First-principles data

vacancy-compensated Ba-doped Pca2₁ ZrO$_{2}$, Ba on 6.25% of cation sites and vacancies on 3.12% of O sites, (001)-oriented film at +2% biaxial strain, single Zr$_{30}$Ba$_{2}$O$_{62}$ special quasirandom structure by r2SCAN+rVV10 (remark: not checked against measurements) → mean static k value at fixed strain 29.6, κ along the surface normal of the film (static, fixed strain) 32.9, average ion-clamped dielectric constant ε$_{∞}$ 4.95, static relative permittivity ε$_{r}$ along the long axis a at constant strain 25.3, b-axis static k value at fixed strain 30.6, static relative permittivity ε$_{r}$ along the polar c-axis at constant strain 32.9